DFT results

Q: What does HSE06 give for Ge on Si's site next to interstitial Cr in diamond cubic Si (space group Fd-3m) (charge +1, spin 5/2, about C2v symmetry, nucleus: Si with 4 Si at 2.35 to 2.42 Å and 1 Cr at 2.74 Å, 2.74 Å from the atom with the most spin) (remark: the isotropic part lacks core polarization)?
A: The eigenvalue of A(²⁹Si) closest to zero is -1.23 MHz, the middle principal silicon-29 HFC value by magnitude is 2.89 MHz and the ²⁹Si principal hyperfine coupling constant of largest magnitude is 3.36 MHz.

Q: What does RPBE//rev-vdW-DF2 give for the reaction CHCHCO* + O* → CCHCO* + OH* on Ru(0001)?
A: The reaction barrier referenced to the separately adsorbed reactants is 1.54 eV.

Task: estimate the RPBE//rev-vdW-DF2 result for the dissociation of CH3CH* into CH3C* and H* on the Si-terminated HfSi(210) surface (lattice parameters b < c < a) (remark: not checked against measurements).
Answer: energy of reaction with all species adsorbed separately 0.45 eV

Q: What does rev-vdW-DF2 give for the surface reaction CHCNH_ads → CNH_ads + CH_ads over Rh(111) (remark: this method missed its lab check)?
A: The activation barrier relative to the adsorbed reactant is 0.75 eV.

Q: What does r²SCAN ΔSCF on r²SCAN+rVV10 geometries give for a surface O atom (bonded to H and Si, and to B of the adsorbate; donating an H bond to O; level with the adsorbate-free surface's top heavy atom) beside intact adsorbed BF3 on 4H-SiC(0001) surface with one OH bonded to each topmost Si atom (coverage = 1.02/nm2) (remark: its lab check passed, but had no case like this; an idealized termination)?
A: The binding energy E_b of the oxygen 1s level with respect to the vacuum level of the surface without adsorbates (calibrated to one measured line) is 537.91 eV.

Q: What does transition-state theory on HSE06-D3(BJ)//r²SCAN+rVV10 give for the etch step (*O)3SiF + FNO(g) → (*O)2SiF2 + *ONO (FNO breaking the Si-O back bond) on amorphous SiO2 with 4.1 OH per nm² (at the Si that starts bonded to F at 1.58, O at 1.60, O at 1.61 and O at 1.63 Å, whose 1.60 Å bond breaks, 1.45 nm² cell) (remark: r2SCAN+rVV10 missed its lab check on barriers; a lower path may exist; one patch of a glass that a learned potential made; one site of one small amorphous model; the reference surface relaxed to a lower form; the surface is metastable, as it has a lower form)?
A: The log base 10 of the number of barrier crossings per second per open site from the gas at 25 °C and 1 Torr is -3.7, the log base 10 of the number of barrier crossings per second per open site from the gas at 250 °C and 1 Torr is -1.5, the log base 10 of the number of barrier crossings per second per open site from the gas at 600 °C and 1 Torr is -0.2, the log₁₀ of the surface reaction rate constant k (s⁻¹) from the adsorbed state at 25 °C is 1.0, the log₁₀ of the surface reaction rate constant k (s⁻¹) from the adsorbed state at 250 °C is 5.4 and the log₁₀ of the surface reaction rate constant k (s⁻¹) from the adsorbed state at 600 °C is 7.7.

Task: estimate the optB88-vdW//r²SCAN+rVV10 result for the reaction [C5H7O2]* + Mo(C6H6)2 → [C5H7O2]Mo(C6H6)* + C6H6 at a full inhibitor layer of acetylacetone (enol) (bound by Hacac → C5H7O2* + ½ H2; 3.3 per nm²) on bare (110) face of molybdenum (in-plane cell area 1.54 nm²) (remark: not checked against measurements; a structure isn't fully relaxed; from a constrained structure, not a true saddle; the true top may be higher).
Answer: E_TS relative to the separated reactants 0.98 eV

Task: estimate the r²SCAN result for an O atom (bonded to 3 In and 1 Ga; 2.59 Å from the defect) at interstitial H (charge -1; as a hydroxyl; nearest metals Ga at 2.3 Å, In at 2.5 Å, In at 2.7 Å, In at 2.7 Å and In at 2.9 Å) in indium gallium oxide (amorphous, 1 In per 1 Ga) (remark: not checked against measurements; a learned potential made the glass; metals trap two of the electrons, and in HSE06 such forms are almost never as stable as charge +1; without the cell's charged background, about 0.2 eV higher per unit of positive charge; with the core hole its sign may differ).
Answer: O 1s BE shift (initial state only) vs. mean O BE of the defect-free film -0.34 eV and O 1s binding energy shift without final-state effects, relative to the same atom in the absence of the defect -0.07 eV